mBJ run on monoclinic HgCu2SiSSe3 [Cm, monoclinic] finished: hole mass (harmonic mean over directions) = 0.453 m_e, median energy of the optical transitions = 4.275 eV
LDA (VWN) run on cubic perovskite lithium metatantalate (remark: doubtful) finished: hole mass (harmonic mean over directions) = 1.640 m_e